Relaxed structures from a DFT study of Ru(EtCp)2 adsorbed on Ru(0001) precovered with 3.8 CO per nm²

They can include metastable forms and reference structures, such as a clean host or a free molecule. Learned potentials proposed many of the starting structures, and made any amorphous part.

A slab (C20H18O6Ru101), relaxed in rev-vdW-DF2 with the first 50 atoms held:
145
Lattice="13.5531 0 0 -6.7765 11.7373 0 0 0 27.5" pbc="T T F"
Ru 0 1.565 6
Ru 2.711 1.565 6
Ru 5.421 1.565 6
Ru 8.132 1.565 6
Ru 10.842 1.565 6
Ru -1.355 3.912 6
Ru 1.355 3.912 6
Ru 4.066 3.912 6
Ru 6.777 3.912 6
Ru 9.487 3.912 6
Ru -2.711 6.26 6
Ru 0 6.26 6
Ru 2.711 6.26 6
Ru 5.421 6.26 6
Ru 8.132 6.26 6
Ru -4.066 8.607 6
Ru -1.355 8.607 6
Ru 1.355 8.607 6
Ru 4.066 8.607 6
Ru 6.776 8.607 6
Ru -5.421 10.955 6
Ru -2.711 10.955 6
Ru 0 10.955 6
Ru 2.711 10.955 6
Ru 5.421 10.955 6
Ru 1.355 0.782 8.138
Ru 4.066 0.782 8.138
Ru 6.777 0.782 8.138
Ru 9.487 0.782 8.138
Ru 12.198 0.782 8.138
Ru 0 3.13 8.138
Ru 2.711 3.13 8.138
Ru 5.421 3.13 8.138
Ru 8.132 3.13 8.138
Ru 10.843 3.13 8.138
Ru -1.355 5.477 8.138
Ru 1.355 5.477 8.138
Ru 4.066 5.477 8.138
Ru 6.777 5.477 8.138
Ru 9.487 5.477 8.138
Ru -2.711 7.825 8.138
Ru 0 7.825 8.138
Ru 2.711 7.825 8.138
Ru 5.421 7.825 8.138
Ru 8.132 7.825 8.138
Ru -4.066 10.172 8.138
Ru -1.355 10.172 8.138
Ru 1.355 10.172 8.138
Ru 4.066 10.172 8.138
Ru 6.777 10.172 8.138
Ru 8.133 1.546 10.26
Ru -0.001 1.565 10.27
Ru 2.694 1.572 10.273
Ru 5.437 1.571 10.263
Ru 10.836 1.575 10.279
Ru -1.364 3.91 10.257
Ru 1.37 3.919 10.258
Ru 4.06 3.892 10.265
Ru 6.759 3.924 10.264
Ru 9.496 3.914 10.27
Ru 8.129 6.242 10.259
Ru -2.719 6.264 10.28
Ru 0.001 6.252 10.281
Ru 2.704 6.269 10.272
Ru 5.433 6.271 10.265
Ru -4.066 8.615 10.259
Ru -1.347 8.613 10.282
Ru 1.363 8.603 10.264
Ru 4.054 8.606 10.288
Ru 6.774 8.607 10.282
Ru -5.411 10.948 10.275
Ru -2.711 10.944 10.272
Ru -0.014 10.962 10.258
Ru 2.719 10.953 10.271
Ru 5.426 10.951 10.289
Ru 1.368 0.791 12.326
Ru 6.771 0.786 12.322
Ru 9.471 0.798 12.313
Ru 12.179 0.778 12.349
Ru 2.71 3.13 12.326
Ru 5.424 3.119 12.317
Ru 10.834 3.152 12.325
Ru -1.366 5.503 12.331
Ru 1.354 5.503 12.329
Ru 6.777 5.465 12.322
Ru 9.515 5.457 12.329
Ru -2.682 7.82 12.331
Ru -0.012 7.807 12.334
Ru 2.696 7.813 12.338
Ru 5.4 7.811 12.332
Ru -4.031 10.154 12.326
Ru -1.373 10.16 12.333
Ru 4.056 10.166 12.349
Ru 6.792 10.149 12.362
Ru 4.065 0.778 12.471
Ru 8.131 3.125 12.467
Ru 0.004 3.171 12.463
Ru 4.071 5.462 12.463
Ru 8.158 7.792 12.454
Ru 1.339 10.169 12.474
C 3.971 0.768 14.347
C 8.127 3.17 14.347
C 0.079 3.384 14.322
C 4.092 5.154 14.316
C 8.333 7.47 14.293
C 1.12 10.308 14.328
C 13.464 0.068 14.466
H 0.771 0.761 14.51
H 5.236 7.816 14.555
C 12.051 0.457 14.654
C 6.779 10.368 14.741
H 11.677 1.473 14.781
H 7.712 9.836 14.911
C 4.536 10.984 15.001
C 5.456 9.877 15.106
H 3.478 10.951 15.247
H 2.97 8.426 15.287
O 8.413 7.309 15.447
O 3.875 0.755 15.508
O 8.129 3.202 15.51
O 0.114 3.469 15.486
O 4.114 4.954 15.463
C 5.138 8.463 15.475
O 1.011 10.413 15.486
H 5.922 8.081 16.147
C 3.745 8.263 16.055
H 3.627 7.243 16.437
Ru 6.035 11.422 16.546
H 9.76 1.06 16.748
H 3.553 8.969 16.878
C 9.621 1.244 17.823
H 1.387 1.265 17.787
H -1.133 2.225 17.909
C 0.498 0.69 18.038
H 8.542 1.23 18.023
H 9.983 2.26 18.038
C 12.712 1.197 18.11
H -5.474 10.347 18.34
C -6.324 11.024 18.327
C 11.824 0.115 18.441
H 3.13 10.933 18.473
C 5.863 10.67 18.571
C 10.342 0.191 18.663
H 5.494 9.675 18.814
H 10.17 0.396 19.735

A slab (C20H18O6Ru101), relaxed in rev-vdW-DF2 with the first 50 atoms held:
145
Lattice="13.5531 0 0 -6.7765 11.7373 0 0 0 27.5" pbc="T T F"
Ru 0 1.565 6
Ru 2.711 1.565 6
Ru 5.421 1.565 6
Ru 8.132 1.565 6
Ru 10.842 1.565 6
Ru -1.355 3.912 6
Ru 1.355 3.912 6
Ru 4.066 3.912 6
Ru 6.777 3.912 6
Ru 9.487 3.912 6
Ru -2.711 6.26 6
Ru 0 6.26 6
Ru 2.711 6.26 6
Ru 5.421 6.26 6
Ru 8.132 6.26 6
Ru -4.066 8.607 6
Ru -1.355 8.607 6
Ru 1.355 8.607 6
Ru 4.066 8.607 6
Ru 6.776 8.607 6
Ru -5.421 10.955 6
Ru -2.711 10.955 6
Ru 0 10.955 6
Ru 2.711 10.955 6
Ru 5.421 10.955 6
Ru 1.355 0.782 8.138
Ru 4.066 0.782 8.138
Ru 6.777 0.782 8.138
Ru 9.487 0.782 8.138
Ru 12.198 0.782 8.138
Ru 0 3.13 8.138
Ru 2.711 3.13 8.138
Ru 5.421 3.13 8.138
Ru 8.132 3.13 8.138
Ru 10.843 3.13 8.138
Ru -1.355 5.477 8.138
Ru 1.355 5.477 8.138
Ru 4.066 5.477 8.138
Ru 6.777 5.477 8.138
Ru 9.487 5.477 8.138
Ru -2.711 7.825 8.138
Ru 0 7.825 8.138
Ru 2.711 7.825 8.138
Ru 5.421 7.825 8.138
Ru 8.132 7.825 8.138
Ru -4.066 10.172 8.138
Ru -1.355 10.172 8.138
Ru 1.355 10.172 8.138
Ru 4.066 10.172 8.138
Ru 6.777 10.172 8.138
Ru 10.84 1.549 10.258
Ru -0.013 1.577 10.266
Ru 2.719 1.575 10.272
Ru 5.427 1.567 10.278
Ru 8.141 1.572 10.289
Ru -1.338 3.919 10.256
Ru 1.356 3.896 10.261
Ru 4.053 3.922 10.266
Ru 6.78 3.915 10.295
Ru 9.477 3.922 10.261
Ru -2.715 6.257 10.274
Ru -0.003 6.265 10.272
Ru 2.708 6.27 10.264
Ru 5.426 6.261 10.281
Ru 8.139 6.25 10.26
Ru -4.058 8.614 10.255
Ru -1.351 8.604 10.295
Ru 1.362 8.607 10.273
Ru 4.063 8.601 10.272
Ru 6.763 8.616 10.254
Ru -5.418 10.938 10.257
Ru -0.002 10.947 10.278
Ru -2.724 10.957 10.273
Ru 2.7 10.959 10.264
Ru 5.435 10.963 10.266
Ru 4.075 0.811 12.346
Ru 9.501 0.793 12.319
Ru 12.202 0.786 12.321
Ru 0.001 3.127 12.323
Ru 2.738 3.134 12.331
Ru -1.372 5.493 12.325
Ru 4.053 5.49 12.329
Ru 9.522 5.494 12.33
Ru -2.712 7.804 12.324
Ru 0.001 7.812 12.336
Ru 2.727 7.82 12.335
Ru 5.415 7.809 12.327
Ru -4.086 10.156 12.314
Ru 1.374 10.16 12.33
Ru 6.78 10.172 12.319
Ru 6.801 0.758 12.358
Ru 8.16 3.123 12.389
Ru 5.394 3.152 12.386
Ru 6.768 5.509 12.403
Ru -1.368 10.151 12.357
Ru 1.355 0.78 12.468
Ru 10.852 3.129 12.464
Ru 1.361 5.468 12.472
Ru 8.137 7.825 12.466
Ru 4.069 10.174 12.471
C 6.753 3.928 13.771
C 5.311 0.06 14.336
C 1.377 0.769 14.341
C 10.806 3.089 14.345
C 1.349 5.279 14.341
C 8.07 7.841 14.343
C 4.186 10.268 14.339
H 4.415 0.745 14.376
C 6.677 0.518 14.696
H 0.286 7.989 14.728
C -1.532 10.363 14.701
H 6.98 1.558 14.827
H -2.453 9.786 14.795
O 6.799 3.851 14.974
C 0.615 11.113 15.235
C -0.25 9.968 15.266
O 1.419 0.762 15.507
O 10.77 3.06 15.506
O 1.334 5.157 15.498
O 8.033 7.864 15.506
O 4.246 10.34 15.501
H 1.646 11.138 15.582
C 0.092 8.57 15.668
H -0.797 8.094 16.115
H 2.224 8.784 16.078
Ru -1.116 11.564 16.509
C 1.306 8.446 16.58
H 1.454 7.4 16.879
H -2.836 8.596 17.06
H -4.421 10.578 17.227
H 3.314 1.395 17.3
H 1.175 9.053 17.489
C 4.17 0.874 17.723
H 5.771 2.457 17.756
C 5.464 1.435 17.968
H -4.31 8.194 17.956
C -3.404 8.811 17.978
C -3.765 10.292 18.066
C -2.591 11.224 18.104
C 6.299 0.398 18.499
C -1.264 10.936 18.581
H 7.343 0.501 18.784
H -2.796 8.488 18.836
H -0.916 9.973 18.943
H -4.36 10.469 18.982

A slab (C20H18O6Ru101), relaxed in rev-vdW-DF2 with the first 50 atoms held:
145
Lattice="13.5531 0 0 -6.7765 11.7373 0 0 0 27.5" pbc="T T F"
Ru 0 1.565 6
Ru 2.711 1.565 6
Ru 5.421 1.565 6
Ru 8.132 1.565 6
Ru 10.842 1.565 6
Ru -1.355 3.912 6
Ru 1.355 3.912 6
Ru 4.066 3.912 6
Ru 6.777 3.912 6
Ru 9.487 3.912 6
Ru -2.711 6.26 6
Ru 0 6.26 6
Ru 2.711 6.26 6
Ru 5.421 6.26 6
Ru 8.132 6.26 6
Ru -4.066 8.607 6
Ru -1.355 8.607 6
Ru 1.355 8.607 6
Ru 4.066 8.607 6
Ru 6.776 8.607 6
Ru -5.421 10.955 6
Ru -2.711 10.955 6
Ru 0 10.955 6
Ru 2.711 10.955 6
Ru 5.421 10.955 6
Ru 1.355 0.782 8.138
Ru 4.066 0.782 8.138
Ru 6.777 0.782 8.138
Ru 9.487 0.782 8.138
Ru 12.198 0.782 8.138
Ru 0 3.13 8.138
Ru 2.711 3.13 8.138
Ru 5.421 3.13 8.138
Ru 8.132 3.13 8.138
Ru 10.843 3.13 8.138
Ru -1.355 5.477 8.138
Ru 1.355 5.477 8.138
Ru 4.066 5.477 8.138
Ru 6.777 5.477 8.138
Ru 9.487 5.477 8.138
Ru -2.711 7.825 8.138
Ru 0 7.825 8.138
Ru 2.711 7.825 8.138
Ru 5.421 7.825 8.138
Ru 8.132 7.825 8.138
Ru -4.066 10.172 8.138
Ru -1.355 10.172 8.138
Ru 1.355 10.172 8.138
Ru 4.066 10.172 8.138
Ru 6.777 10.172 8.138
Ru -2.698 6.261 10.247
Ru 0.005 1.554 10.28
Ru 2.714 1.577 10.268
Ru 5.431 1.555 10.26
Ru 8.119 1.571 10.271
Ru 10.855 1.571 10.27
Ru -1.364 3.924 10.274
Ru 1.363 3.904 10.28
Ru 4.056 3.91 10.256
Ru 6.796 3.915 10.272
Ru 9.488 3.895 10.26
Ru 5.424 6.248 10.26
Ru -0.005 6.252 10.276
Ru 2.728 6.262 10.272
Ru 8.127 6.272 10.265
Ru -4.076 8.598 10.284
Ru -1.353 8.61 10.293
Ru 1.354 8.603 10.289
Ru 4.075 8.623 10.28
Ru 6.788 8.607 10.257
Ru 2.718 10.944 10.268
Ru 5.402 10.949 10.255
Ru -5.409 10.964 10.25
Ru -2.708 10.95 10.272
Ru 0.008 10.969 10.275
Ru 1.35 0.82 12.326
Ru 6.787 0.768 12.339
Ru 12.209 0.804 12.324
Ru 0.005 3.129 12.336
Ru 2.697 3.138 12.333
Ru 8.145 3.129 12.328
Ru 10.867 3.119 12.328
Ru -1.365 5.442 12.317
Ru 4.082 5.454 12.318
Ru 6.792 5.471 12.319
Ru -2.729 7.845 12.323
Ru 8.164 7.83 12.333
Ru -4.042 10.145 12.329
Ru -1.352 10.168 12.332
Ru 1.347 10.193 12.327
Ru 4.075 10.182 12.334
Ru 1.367 5.462 12.358
Ru -0.022 7.818 12.361
Ru 2.721 7.841 12.353
Ru 4.061 0.758 12.465
Ru 9.493 0.773 12.479
Ru 5.439 3.152 12.46
Ru 9.504 5.479 12.476
Ru 5.448 7.798 12.451
Ru 6.807 10.207 12.459
C 1.261 6.793 14.245
C 3.844 0.66 14.329
C 5.513 3.38 14.327
H 1.39 5.647 14.296
C 5.738 7.575 14.294
C 6.964 10.504 14.313
C 9.489 0.71 14.354
C 9.617 5.497 14.352
H -0.971 6.925 14.746
C -0.005 7.428 14.701
C 2.347 7.69 14.716
H 3.401 7.424 14.769
H -0.869 10.368 15.027
H -0.069 3.801 15.327
O 5.884 7.445 15.444
H -2.534 8.557 15.431
C 0.313 8.662 15.394
C 1.736 8.816 15.387
O 3.708 0.615 15.485
O 9.482 0.643 15.517
H 0.564 2.154 15.547
O 5.536 3.522 15.482
O 9.71 5.521 15.512
O 7.06 10.675 15.459
H 2.28 9.66 15.809
H 2.428 3.759 15.905
C -0.699 9.656 15.868
C 0.363 3.103 16.066
C -2.036 9.047 16.284
Ru 1.25 6.951 16.449
H -2.717 9.828 16.649
C 1.646 3.657 16.68
H -0.264 10.261 16.68
H -0.406 2.906 16.828
H -1.904 8.296 17.077
H 2.052 2.924 17.401
C 1.488 4.969 17.393
H 3.617 5.671 17.581
H -0.737 5.189 17.683
C 0.265 5.583 17.839
C 2.561 5.841 17.789
C 0.585 6.809 18.511
C 2.011 6.968 18.481
H 2.574 7.796 18.904
H -0.127 7.491 18.969

A slab (C20H18O6Ru101), relaxed in rev-vdW-DF2 with the first 50 atoms held:
145
Lattice="13.5531 0 0 -6.7765 11.7373 0 0 0 27.5" pbc="T T F"
Ru 0 1.565 6
Ru 2.711 1.565 6
Ru 5.421 1.565 6
Ru 8.132 1.565 6
Ru 10.842 1.565 6
Ru -1.355 3.912 6
Ru 1.355 3.912 6
Ru 4.066 3.912 6
Ru 6.777 3.912 6
Ru 9.487 3.912 6
Ru -2.711 6.26 6
Ru 0 6.26 6
Ru 2.711 6.26 6
Ru 5.421 6.26 6
Ru 8.132 6.26 6
Ru -4.066 8.607 6
Ru -1.355 8.607 6
Ru 1.355 8.607 6
Ru 4.066 8.607 6
Ru 6.776 8.607 6
Ru -5.421 10.955 6
Ru -2.711 10.955 6
Ru 0 10.955 6
Ru 2.711 10.955 6
Ru 5.421 10.955 6
Ru 1.355 0.782 8.138
Ru 4.066 0.782 8.138
Ru 6.777 0.782 8.138
Ru 9.487 0.782 8.138
Ru 12.198 0.782 8.138
Ru 0 3.13 8.138
Ru 2.711 3.13 8.138
Ru 5.421 3.13 8.138
Ru 8.132 3.13 8.138
Ru 10.843 3.13 8.138
Ru -1.355 5.477 8.138
Ru 1.355 5.477 8.138
Ru 4.066 5.477 8.138
Ru 6.777 5.477 8.138
Ru 9.487 5.477 8.138
Ru -2.711 7.825 8.138
Ru 0 7.825 8.138
Ru 2.711 7.825 8.138
Ru 5.421 7.825 8.138
Ru 8.132 7.825 8.138
Ru -4.066 10.172 8.138
Ru -1.355 10.172 8.138
Ru 1.355 10.172 8.138
Ru 4.066 10.172 8.138
Ru 6.777 10.172 8.138
Ru 8.129 1.545 10.258
Ru -0.002 1.569 10.283
Ru 2.707 1.573 10.277
Ru 5.432 1.573 10.268
Ru 10.824 1.572 10.289
Ru -1.36 3.905 10.256
Ru 1.357 3.925 10.27
Ru 4.061 3.895 10.261
Ru 6.756 3.923 10.264
Ru 9.501 3.922 10.257
Ru 8.128 6.241 10.268
Ru -2.727 6.264 10.256
Ru 0.004 6.265 10.272
Ru 2.704 6.267 10.269
Ru 5.433 6.272 10.266
Ru -4.065 8.614 10.268
Ru -1.344 8.602 10.278
Ru 1.357 8.601 10.273
Ru 4.055 8.604 10.281
Ru 6.769 8.609 10.282
Ru -5.413 10.949 10.266
Ru -2.715 10.95 10.27
Ru -0.014 10.967 10.257
Ru 2.719 10.958 10.265
Ru 5.426 10.953 10.285
Ru 1.343 0.816 12.345
Ru 6.769 0.787 12.323
Ru 9.476 0.788 12.319
Ru 2.685 3.144 12.332
Ru 5.421 3.125 12.321
Ru 10.842 3.136 12.318
Ru 0.008 3.16 12.317
Ru 1.358 5.474 12.334
Ru 6.775 5.468 12.323
Ru 9.493 5.466 12.323
Ru -2.698 7.839 12.325
Ru -0.007 7.829 12.336
Ru 2.708 7.823 12.34
Ru 5.397 7.824 12.336
Ru -4.023 10.148 12.322
Ru -1.367 10.16 12.329
Ru 4.052 10.158 12.331
Ru 12.18 0.79 12.359
Ru 6.786 10.155 12.356
Ru 4.069 0.779 12.476
Ru 8.133 3.126 12.462
Ru -1.355 5.477 12.476
Ru 4.069 5.471 12.472
Ru 8.148 7.798 12.455
Ru 1.348 10.176 12.472
C 0.084 0.182 14.339
C 4.032 0.775 14.35
C 8.156 3.123 14.343
C 4.093 5.337 14.345
C 8.34 7.488 14.296
C 1.226 10.386 14.331
H 0.986 0.859 14.379
C -1.363 5.36 14.353
C 12.271 0.652 14.687
C 6.914 10.496 14.719
H 11.962 1.695 14.773
H 5.233 8.08 14.775
H -5.719 9.924 14.825
C 4.765 11.254 15.223
C 5.625 10.105 15.268
O 8.448 7.328 15.447
O 3.975 0.768 15.514
O 8.173 3.12 15.505
O -1.364 5.27 15.513
O 4.112 5.253 15.506
O 1.162 10.535 15.487
H 3.726 11.281 15.548
C 5.282 8.713 15.698
H 3.109 8.83 15.807
H 6.121 8.3 16.279
C 3.965 8.584 16.452
Ru 6.471 11.708 16.517
H 3.83 7.555 16.808
H 10.396 1.694 16.891
H 3.936 9.259 17.321
H 2.131 1.342 17.416
H -0.229 2.637 17.704
C 1.208 0.913 17.797
C 10.428 2.011 17.943
C -0.043 1.593 17.951
H 10.95 2.978 17.986
H -4.998 10.509 18.188
C -5.756 11.289 18.201
H 9.393 2.179 18.269
C 12.533 0.663 18.453
C 6.43 11.134 18.603
H 10.536 0.013 18.783
C 11.108 0.956 18.816
H 5.971 10.216 18.962
H 11.088 1.285 19.872

A slab (C20H18O6Ru101, net moment 0.3 μB), relaxed in rev-vdW-DF2 with the first 50 atoms held:
145
Lattice="13.5531 0 0 -6.7765 11.7373 0 0 0 27.5" pbc="T T F"
Ru 0 1.565 6
Ru 2.711 1.565 6
Ru 5.421 1.565 6
Ru 8.132 1.565 6
Ru 10.842 1.565 6
Ru -1.355 3.912 6
Ru 1.355 3.912 6
Ru 4.066 3.912 6
Ru 6.777 3.912 6
Ru 9.487 3.912 6
Ru -2.711 6.26 6
Ru 0 6.26 6
Ru 2.711 6.26 6
Ru 5.421 6.26 6
Ru 8.132 6.26 6
Ru -4.066 8.607 6
Ru -1.355 8.607 6
Ru 1.355 8.607 6
Ru 4.066 8.607 6
Ru 6.776 8.607 6
Ru -5.421 10.955 6
Ru -2.711 10.955 6
Ru 0 10.955 6
Ru 2.711 10.955 6
Ru 5.421 10.955 6
Ru 1.355 0.782 8.138
Ru 4.066 0.782 8.138
Ru 6.777 0.782 8.138
Ru 9.487 0.782 8.138
Ru 12.198 0.782 8.138
Ru 0 3.13 8.138
Ru 2.711 3.13 8.138
Ru 5.421 3.13 8.138
Ru 8.132 3.13 8.138
Ru 10.843 3.13 8.138
Ru -1.355 5.477 8.138
Ru 1.355 5.477 8.138
Ru 4.066 5.477 8.138
Ru 6.777 5.477 8.138
Ru 9.487 5.477 8.138
Ru -2.711 7.825 8.138
Ru 0 7.825 8.138
Ru 2.711 7.825 8.138
Ru 5.421 7.825 8.138
Ru 8.132 7.825 8.138
Ru -4.066 10.172 8.138
Ru -1.355 10.172 8.138
Ru 1.355 10.172 8.138
Ru 4.066 10.172 8.138
Ru 6.777 10.172 8.138
Ru 8.132 1.547 10.258
Ru 0.003 1.557 10.264
Ru 2.693 1.576 10.259
Ru 5.437 1.574 10.265
Ru 10.839 1.577 10.275
Ru -1.362 3.908 10.264
Ru 1.368 3.92 10.262
Ru 4.062 3.896 10.268
Ru 6.761 3.924 10.267
Ru 9.497 3.915 10.273
Ru 0.002 6.25 10.283
Ru 8.13 6.245 10.262
Ru -2.721 6.264 10.283
Ru 2.701 6.266 10.274
Ru 5.436 6.268 10.258
Ru -4.068 8.615 10.264
Ru -1.348 8.613 10.283
Ru 1.363 8.605 10.264
Ru 4.056 8.6 10.273
Ru 6.769 8.61 10.269
Ru -2.713 10.944 10.274
Ru -5.411 10.954 10.273
Ru -0.014 10.963 10.26
Ru 2.716 10.96 10.266
Ru 5.421 10.955 10.296
Ru 1.349 0.767 12.329
Ru 6.78 0.785 12.323
Ru 9.514 0.78 12.331
Ru 12.196 0.768 12.334
Ru 2.716 3.128 12.329
Ru 5.417 3.129 12.325
Ru 10.838 3.134 12.334
Ru -1.363 5.501 12.333
Ru 1.352 5.492 12.334
Ru 6.777 5.475 12.326
Ru 9.505 5.469 12.331
Ru -2.686 7.818 12.334
Ru -0.013 7.807 12.333
Ru 2.707 7.822 12.334
Ru 5.409 7.849 12.329
Ru -4.063 10.168 12.333
Ru -1.363 10.151 12.331
Ru 4.082 10.179 12.336
Ru 6.764 10.179 12.338
Ru 4.065 0.775 12.45
Ru 0 3.13 12.464
Ru 8.131 3.124 12.462
Ru 4.075 5.484 12.461
Ru 8.137 7.822 12.465
Ru 1.357 10.17 12.465
C 4.187 0.489 14.304
C 8.092 3.111 14.348
C -0.075 3.183 14.341
C 4.114 5.622 14.34
C 8.174 7.768 14.347
C 1.342 10.188 14.35
H 6.44 11.017 15.26
O 4.273 0.272 15.444
O 8.064 3.106 15.508
O -0.134 3.217 15.501
O 4.14 5.727 15.496
O 8.198 7.737 15.508
O 1.335 10.202 15.51
H -5.381 10.724 15.527
C -6.292 11.139 15.987
H 0.645 0.481 16.14
H 4.924 3.038 16.275
H 2.566 2.278 16.405
H 2.667 3.966 16.896
H 6.754 9.36 17.097
C 2.956 2.942 17.195
H -3.658 10.849 17.194
C 4.478 2.849 17.262
C 6.924 10.434 17.299
H 4.803 1.851 17.591
H 5.976 10.825 17.703
H 0.111 2.424 17.855
H 4.894 3.596 17.954
C -4.154 10.711 18.151
C -5.567 10.546 18.353
C 2.258 2.628 18.489
C 0.845 2.423 18.656
Ru 1.883 0.637 19.387
C -3.503 10.681 19.427
H -2.434 10.78 19.598
C 2.848 2.567 19.798
C -5.776 10.412 19.77
H 3.906 2.676 20.021
C 0.568 2.25 20.051
H 6.813 10.267 20.251
C -4.506 10.49 20.431
H -0.411 2.085 20.493
C 1.811 2.336 20.76
H -4.336 10.418 21.502
H 1.944 2.247 21.835
